First-principles data

C17H18O3 (space group P-1, #2) / r2SCAN+rVV10 / formation enthalpy: -0.2 eV per atom